Simulation summary

| Crystal | Space group | Functional | Energy of formation [eV/atom] |
|---|---|---|---|
| HfNb2CN2 | I4mm | GGA-PBE | -1.15 |
| MgHfSi (magnesium hafnium silicide) | P6_3/mmc, No. 194 | PET-MAD-S 1.6 (machine-learned potential) | -0.24 |